Crystal & Functional & Remark & Result \\
\hline
amorphous Hf₃₅.₂Lu₃.₉O₃₀.₅N₃₀.₅ & r²SCAN+rVV10 & a learned potential made the glass & density 10.17 g/cm³; Young's modulus 164 GPa; mean coordination of the cations 5.83; mean bond length 2.146 Å; formation energy -2.70 eV/atom \\
amorphous arsenic-antimony-tellurium-selenium (41 at.% As, 20 at.% Sb, 30 at.% Te and 9 at.% Se) & r²SCAN+rVV10 & a learned potential made the glass & density 5.455 g/cm³; Young's modulus 23.8 GPa; mean coordination 2.70; mean bond length 2.672 Å; formation energy 0.0531 eV/atom \\